The reaction O-H* + Ti(NMe2)4 → O-Ti(NMe2)3* + HNMe2 (Ti(NMe2)4 = tetrakis(dimethylamido)titanium) on amorphous HfO2 with 6.7 OH per nm² (1.19 nm² cell, gas at 10 Pa) was studied in transition-state theory on r2SCAN+rVV10 (remark: not checked against measurements; one patch of a glass that a learned potential made; other bonds change too), where its kB T² d ln k_des/dT for the gaseous product at 250 °C equals 0.71 eV, its log10 of the pre-exponential factor for product desorption in s⁻¹ at 250 °C equals 19.4 and its log10(k_des/s⁻¹) of the gaseous product at 250 °C equals 12.5. Within DD-r2SCAN, substitutional Cu (Cu_Si) in c-Si (net spin 0 μB at charge -1 and 1 μB at charge -2) (remark: the spin is unsure; such values missed their lab check) is found to have a spectral width of the emission at T = 0 K (h⁺ capture, initial q = -2) of 0.11 eV. The reaction O-H* + HfCp(NMe2)3 → O-Hf(C5H5)(NMe2)2* + HNMe2 (HfCp(NMe2)3 = (cyclopentadienyl)tris(dimethylamido)hafnium) at a full inhibitor layer of trimethoxy(phenyl)silane (bound by SiPh(OMe)3 + H* → SiC8H11O2* + CH4O; 2.1 per nm²) on amorphous SiO2 film surface with an areal OH density of 4.1/nm² (1.45 nm² cell) was studied in rev-vdW-DF2//r2SCAN+rVV10 (remark: not checked against measurements; an unconfirmed saddle; one patch of a glass that a learned potential made; the slab has a lower form), where its ETS − E(separated reactants) equals 0.52 eV, its surface reaction barrier starting from the adsorbed state equals 1.20 eV and its inhibitor-induced shift in transition-state energy (inhibited minus uninhibited surface, each at its best site) equals 1.98 eV. Within HSE06 hybrid DFT, interstitial H in amorphous In-Ga-Zn oxide (In:Ga:Zn = 2:1:3) (162-atom sample no. 1, Fermi level at the conduction band minimum, against ½H2) (remark: a learned potential made the glass; the activation energy is too high, to judge by measurements) is found to have a combined formation (lowest) and long-range migration energy, E_f + Eb, in the +1 charge state of 0.11 eV. The reaction O-H* + MoOF4 → O-MoOF3* + HF on TiN(111), with a full layer of O in the places of the next N, and H on one O in three (0.93 nm² cell, gas at 10 Pa) was studied in transition-state theory on r2SCAN+rVV10 (remark: not checked against measurements; with estimated vibrations), where its kB T² d ln k_des/dT for the gaseous product at 250 °C equals 0.58 eV, its log10 of the pre-exponential factor for product desorption in s⁻¹ at 250 °C equals 16.2 and its log10(k_des/s⁻¹) of the gaseous product at 250 °C equals 10.6. Within r2SCAN meta-GGA, ZB AlN containing 41.7% erbium (cation basis) (stress-free, one quasi-random Al28Er20N48 cell) (remark: not checked against measurements) is found to have an E − Ewz of 99.7 meV per formula unit. Within scalar-relativistic PBE0, a free pair of neutral oxygen and molybdenum atoms (lowest electronic state found, relative to the separate atoms) (remark: not checked against measurements) is found to have an energy relative to the separated atoms at R = 0.45 Å of 922.2 eV, an energy relative to the separated atoms at R = 0.5 Å of 685.3 eV, an energy relative to the separated atoms at R = 0.6 Å of 385.6 eV, an energy relative to the separated atoms at R = 0.7 Å of 213.1 eV, an energy relative to the separated atoms at R = 0.8 Å of 117.0 eV and an energy relative to the separated atoms at R = 0.9 Å of 63.88 eV. the dissociative (e,2e) reaction of gas-phase HCOF leading to neutral CHF and the O⁺ ion was studied in B2GP-PLYP-D3(BJ)//ωB97X-D3(BJ) (remark: not checked against measurements), where its 0 K thermochemical threshold energy equals 21.65 eV. The reaction AlH2* + F* + H2(g) → AlH3* + HF(g) at a top Al atom (originally bonded to 5 F) on non-crystalline AlF3 (1.39 nm² cell) was studied in rev-vdW-DF2//r2SCAN+rVV10 (remark: not checked against measurements; a state may be metastable; one site of one small amorphous model), where its ligand-uptake reaction energy equals 2.14 eV. Pd in an interstitial position (Pd_i) in 2H-AlN (with the pure elements as reservoirs) was studied in r2SCAN with HSE06 band edges (remark: a lower state may be missing; not checked against measurements), where its defect formation enthalpy with the Fermi energy at midgap equals 6.98 eV and its lowest-formation-energy charge state at midgap equals 0.00 e. the formation of the CoF2⁺/OH⁻ ion pair in electron collisions with free CoF2(OH) molecules was studied in CCSD(T)//ωB97X-D3(BJ) (remark: not checked against measurements), where its 0 K thermochemical threshold energy equals 11.62 eV. An inhibitor layer of butyltrihydroxysilane (bound by Si(nBu)(OH)3 → SiC4H11O3* + ½ H2) on Ru(0001) (clean surface) (1.57 nm² cell) was studied in r2SCAN+rVV10 (remark: this method missed its lab check on layers' densities and losses), where its reaction energy per newly adsorbed molecule as the surface density rises from 3.8 to 4.4 molecules/nm² equals -2.68 eV, its reaction energy per newly adsorbed molecule as the surface density rises from 4.4 to 5.1 molecules/nm² equals -1.19 eV and its reaction energy per newly adsorbed molecule as the surface density rises from 5.1 to 5.7 molecules/nm² equals -0.55 eV. Within rev-vdW-DF2, the reaction Me-amd* + O* → CH3NC(CH3)NCH2* + OH* on Rh(111) (Me-amd: N,N'-dimethylacetamidinate) is found to have a dTS(C-H), breaking bond of 1.38 Å, a H–O distance in the transition state, forming bond of 1.41 Å, a magnitude of the imaginary frequency at the transition state in the rigid-slab approximation of 1422 1/cm, a q_ads(TS), net Bader charge of -0.90 e and a zero-point energy correction to the forward activation energy of -0.16 eV. The band of the rock of CH3 bonded to Si (mixed with the Si-O stretch of OH bonded to Si; the highest in wavenumber of 3 such; 4 modes per cell) at the reacting site after the step O-H* + SiMe3(NMe2) → O-SiMe3* + HNMe2 on 4H-SiC(0001):OH (1 OH per top Si) (1.0 nm² cell) was studied in r2SCAN+rVV10 (remark: an idealized termination; the product may have lower forms), where its fraction of the band's vibrational character from the assigned motion equals 60 %. Within ωB97M-V//ωB97X-D3(BJ), the gas-phase dissociative ionization e⁻ + BMeI → BI⁺ + CH3 + 2 e⁻ (remark: not checked against measurements) is found to have a 0 K thermochemical threshold energy of 12.25 eV. The band of the O-H stretch of hydrogen-bonded OH2 bonded to Zr (3 modes per cell) on OH-covered monoclinic ZrO2(-111) (2.3 terminal OH nm⁻², 2.3 bridging OH nm⁻², 2.3 H2O nm⁻²) (1.3 nm² cell) was studied in GGA-PBEsol (remark: such values missed their lab check in r2SCAN+rVV10), where its intensity-weighted ⟨ν̃_harm⟩ equals 2622 1/cm. polar o-Hf0.5Zr0.5O2 with 6.25% of the cations replaced by Gd and 1.56% of the O sites left vacant as compensation ((111) film at +1% biaxial strain, one quasi-random Hf15Zr15Gd2O63 cell, uniform polarization reversal with oxygen crossing the cation planes, through Pbcm) was studied in r2SCAN+rVV10 (remark: 4f levels left out), where its VTS per cation equals 33.81 Å^3 and its calculated bandgap (at the transition state) equals 3.93 eV. An As atom (bonded to 3 H, and to Ni of the surface) of intact adsorbed AsH3 on clean NiAl(110) (coverage 1.08 per nm²) was studied in PBEsol ΔSCF on r2SCAN+rVV10 geometries (remark: its lab check passed, but had no case like this; its calibration, in a metal, may not carry over; at best metastable, as a reacted form is lower), where its As 3d5/2 core-level binding energy relative to EF (calibrated against one experimental peak) equals 42.55 eV. Vanadium (V, which isn't a vacancy) on B's site in BN (F-43m) (in its lowest form at each charge) was studied in DD-r2SCAN (remark: not checked against measurements), where its acceptor level (-1/0) above Ev equals 5.94 eV, its pressure coefficient of the energy separation from the VBM up to the (0/-1) level equals 9 meV/GPa and its pressure coefficient of the (0/-1) transition level relative to the conduction band, as depth below the CBM equals -5 meV/GPa. Within RPBE, F segregated to the Σ75 (3 -4 0)/(2 -11 10) asymmetric grain boundary (52.2°) in fcc Cu (lowest arrangement found, 4.17 solute atoms per nm²) (remark: not checked against measurements; the solute changed the boundary's structure) is found to have a mean segregation energy per solute atom from the most favorable site in bulk Cu, negative if bound of -1.26 eV. F on O's site in amorphous InGaZnO4 of low density (5.24 g/cm³) (at an O site originally bonded to Ga at 1.83 Å, Zn at 1.98 Å, In at 2.05 Å, Fermi level at the conduction band minimum, against ½F2 and ½O2) was studied in HISS (remark: a learned potential made the glass; not checked against measurements; one site in one model), where its formation energy in charge state +1 equals -0.39 eV. F-43m InAs containing 5.6×10²⁰ cm⁻³ of Si_As defects (3.12% of As sites) (periodic array of neutral dopants, at the undoped r2SCAN+rVV10 lattice, no spin-orbit coupling) was studied in HSE06 on r2SCAN geometries (remark: not checked against measurements), where its rms hole–defect scattering matrix element of the dopant multiplied by supercell volume Ω, for q = 0.52 Å⁻¹ at 0.24 eV from the valence band maximum equals 74 eV Å³. BHI2* → BHI* + I* on Mo(321) was studied in optB88-vdW//rev-vdW-DF2 (remark: not checked against measurements), where its energy of reaction with all species adsorbed separately equals -3.02 eV. the reaction ring-C6* → chain-C6* on Si-terminated IrSi(011) (axes b < a < c) (chain-C6: a chain of bare carbon atoms, ring-C6: a ring of bare carbon atoms) was studied in r2SCAN+rVV10//rev-vdW-DF2 (remark: the same calculation in rev-vdW-DF2 missed its lab check), where its Ea from the adsorbed reactant equals 0.92 eV. Within r2SCAN meta-GGA, an In atom (bonded to 5 O; to 6 O without the defect; 2.53 Å from the defect) at an O vacancy (charge +2; the missing O was bonded to 2 In, 1 Ga and 1 Zn; nearest metals Ga at 2.3 Å, In at 2.3 Å, In at 2.5 Å, Zn at 2.7 Å and In at 3.6 Å) in amorphous indium gallium zinc oxide with an atomic ratio of In:Ga:Zn = 4:1:1 (remark: such values missed their lab check, which had only other elements; a learned potential made the glass; includes a lasting rearrangement of the glass) is found to have a ¹¹⁵In C_Q of 171 MHz and a quadrupole asymmetry parameter η of 0.32. the reactant complex of the gas-phase reaction HfCl4 + SiH(NH2)3 → HfHCl3 + SiCl(NH2)3 (singlet; second reactant: a molecular model of a hydride on nitride; surface modeled: silicon nitride) was studied in r2SCAN-D4//ωB97X-D3(BJ) (remark: not checked against measurements), where its 298 K enthalpy referenced to the isolated reactants equals -139.5 kJ mol⁻¹. Brittle cleavage parallel to the (103) crystallographic plane of MoSi2 (I4/mmm, tetragonal) (C11b structure) was studied in r2SCAN meta-GGA (remark: this method missed its lab check; r2SCAN probably overstates the clean faces' magnetism; leaves out plastic flow and lattice trapping), where its minimum Griffith mode-I fracture toughness over crack-front directions equals 1.52 MPa m^0.5 and its mode I critical stress intensity factor from the Griffith criterion, maximized over crack-front directions equals 1.53 MPa m^0.5. Within r2SCAN+rVV10, a parallel bilayer of MgCl2 on H-MoTe2 with its upper layer shifted 7/12 of the cell's long diagonal from AbA AbC stacking (sites lettered from the bottom, anions in capitals, strained to a common lattice, AbA BcA is at 1/3) (remark: not checked against measurements) is found to have a total energy relative to the AbA BcA stacking configuration of 11.28 meV per unit cell, a spacing of the atomic planes bounding the van der Waals gap of 3.557 Å and an electrostatic potential difference (vacuum above minus vacuum below) of 151.1 mV. Within PBE0-D3(BJ)//ωB97X-D3(BJ), the gas-phase dissociative ionization e⁻ + SiMe3(NMe2) → SiMe2(NMe2) + CH3⁺ + 2 e⁻ (remark: not checked against measurements) is found to have a 0 K thermochemical threshold energy of 13.69 eV. the polar Pca2₁ phase of HfO2 with 6.25 cat.% Mg and 12.5 cat.% Ta (stress-free, one quasi-random Hf26Ta4Mg2O64 cell, single domain, axis 1 the long one and 3 along the polarization as counted from fluorite) was studied in r2SCAN meta-GGA (remark: not checked against measurements), where its C11 equals 333 GPa, its C22 equals 397 GPa, its C33 equals 393 GPa, its C23 equals 124 GPa, its C13 equals 88 GPa and its C12 equals 126 GPa. The reaction [C4H8O]* + Ru(dmbd)(CO)3 → [C4H8O]Ru(dmbd)(CO)2* + CO (Ru(dmbd)(CO)3 = tricarbonyl(2,3-dimethylbutadiene)ruthenium) at a full inhibitor layer of butanal (bound by butanal → C4H8O*; 0.9 per nm²) on amorphous Si3N4 with 4.3 NH2 and 4.3 NH per nm² (1.16 nm² cell, gas at 10 Pa) was studied in transition-state theory on HSE06-D3(BJ)//r2SCAN+rVV10 (remark: not checked against measurements; a spectator ligand has slipped on or left its metal; its edge-sharing tetrahedra may be unusually reactive; no saddle was found; one patch of a glass that a learned potential made; the products lie above the transition state; the slab has a lower form; with estimated vibrations), where its log10(net TOF / s⁻¹) at 150 °C, without competing reactions equals -21.4, its log10(net TOF / s⁻¹) at 250 °C, without competing reactions equals -17.2 and its log10(net TOF / s⁻¹) at 350 °C, without competing reactions equals -14.4. Within scalar-relativistic PBE0, a free pair of neutral nitrogen and vanadium atoms (lowest electronic state found, head-on collision, by centre-of-mass energy) (remark: not checked against measurements) is found to have an apsis of the collision at 1000 eV of 0.3472 Å and an apsis of the collision at 3000 eV of 0.2141 Å.